Calculated properties

Crystal & Case & Method & Remark & Result \\
\hline
clean (110) surface of molybdenum & C atom (bonded to H, N and 2 C; one of 2 alike) of intact adsorbed SiH3(NiPr2), coverage 0.89 per nm² & PBEsol ΔSCF on r2SCAN+rVV10 geometries & its lab check passed, but had no case like this; at best metastable, as a reacted form is lower & core-level C 1s binding energy (from the Fermi level, calibrated to one measured line) 285.78 eV \\
Cp adsorbed on Al/Ni-terminated NiAl(110) precovered with 12.2 Al per nm² & 1.64 nm² cell & r2SCAN+rVV10//rev-vdW-DF2 & the same calculation in rev-vdW-DF2 missed its lab check on clean surfaces; the clean surface's cell may differ in width & change in adsorption energy from the clean surface (positive if weaker) -0.40 eV \\